DFT results

HSE gives Cd1 Hg3 S3 Se1 [P1] a computed band gap of 0.66 eV.
HSE gives the (001) surface of CsF2 [I4/mmm] (7.1 Å film) a computed band gap of 0.00 eV.
HSE gives the (0001) face of Ca2 Pd6 Si1 [R-3m] (20.2 Å film) a computed band gap of 0.00 eV.
GGA-PBEsol predicts that Ca5 Sr3 [R-3m] has a computed band gap of 0.00 eV.